DFT results

At the r2SCAN+rVV10 level, tetragonal Ti₅Se₄ [I4/m] shows a density of electronic states g(E) within roughly 0.4 eV on either side of the Fermi level of 0.742 states/eV per atom.